Crystal & Symmetry & System & measured & Theory & Remark & Effective mass of electrons [m0] \\
\hline
Zn$_{3}$HgSe$_{4}$ & Pmm2 & - & - & GGA-PBEsol & - & 0.05 \\
Y$_{3}$Lu$_{3}$Ta$_{2}$O$_{14}$ & C2 & +2.4% [010]/[001] shear strain & - & r²SCAN & - & 1.18 \\
TeBr & P$\bar{1}$ & at the lattice parameters of TeI & - & r²SCAN+D3(BJ) & - & 0.37 \\
CsSbF4 & C2 & - & - & SCAN+rVV10 & - & 1.28 \\
HgMg$_{4}$Se$_{2}$Te$_{3}$ & R3m & +1.6% [11$\bar{2}$0] uniaxial strain, lateral dimensions fixed & - & GGA-PBEsol & - & 0.10 \\
K2TeBr4I2 & C2/m & -1% biaxial strain in the (010) plane & - & HSE & - & 0.62 \\
SrHfS3 & I4/mcm & - & - & MS0 & - & 0.38 \\
GaBN2 & P3m1 & +2% biaxial strain in the (0001) plane & - & HSE & - & 0.36 \\
C$_{10}$H$_{22}$MgN$_{4}$O$_{16}$P$_{4}$ & P$\bar{1}$ & at 4 gigapascals & - & rVV10 & doubtful & 6.17 \\
CaAgTeI & R$\bar{3}$m & - & - & rMS-RPBEl & - & 0.32 \\
C$_{4}$H$_{10}$N$_{4}$Te$_{2}$ & P$\bar{1}$ & at 4 gigapascals & - & HSE06+D3 & - & 2.43 \\
R-Nb2O5 & C2/m & - & Nb2O5 (phase not stated): electron mass 3 m_e (density-of-states) & TASK & - & 0.68 \\
HfZr$_{3}$O$_{8}$ & P1 & -0.75% (001) biaxial strain & - & r²SCAN+rVV10 & doubtful & 1.90 \\
Au$_{2}$ZnSiS$_{4}$ & Pc & - & - & LDA & doubtful & 0.73 \\
CsNa$_{2}$TaSe$_{3}$O & Cm & at 2 gigapascals & - & LDA & - & 1.75 \\
SrHfO$_{3}$ (strontium hafnium oxide) & Cmcm & - & - & r²SCAN & - & 0.55 \\
NaBaHgBi & F$\bar{4}$3m & +1.5% biaxial strain in (111), no Poisson relaxation & - & MS2 & doubtful & 0.41 \\
Cd5Be2Se2Te5 & R3m & - & - & r²SCAN & - & 0.14 \\
Li2FeO4 & Cmcm & - & - & mBJ & not the ground state & 1.75 \\
Y2C3N6 & C2/m & - & - & SCAN & - & 0.80 \\
Cd$_{4}$Mg$_{3}$S$_{6}$Se & R3m & - & - & r²SCAN & - & 0.22 \\
C3I3Sb3 & R-3c & at 3 GPa & - & r²SCAN+rVV10 & - & 0.58 \\
Al$_{4}$As$_{3}$Sb & I$\bar{4}$2m & - & - & vdW-DF3-opt2 & - & 0.15 \\
ZrS$_{3}$ (zirconium trisulphide) & Cmcm & at 1.5 gigapascals & - & r²SCAN+D3(BJ) & - & 0.77 \\
LaCN2Cl & P21/m & - & - & LDA & - & 1.95 \\
Cu$_{4}$Zn$_{2}$SiGeS$_{8}$ & C2 & - & - & GGA-PBEsol & - & 0.20 \\
In4SnS4 & Pa-3 & - & - & HSE & - & 0.18 \\
KInTe & Cmcm & - & - & MVS & - & 0.20 \\
Ag$_{2}$SiO$_{3}$ (silver metasilicate) & P2$_{1}$2$_{1}$2$_{1}$ & - & - & GGA-PBEsol & - & 0.58 \\
Ga$_{2}$AlB$_{2}$N$_{5}$ & R3m & - & - & r²SCAN & - & 0.42 \\
Cd$_{5}$MgS$_{3}$Se$_{3}$ & P3m1 & - & - & r²SCAN & - & 0.15 \\
AuSb$_{3}$O$_{6}$ & P2/m & at 5 gigapascals & - & TASK & doubtful & 1.18 \\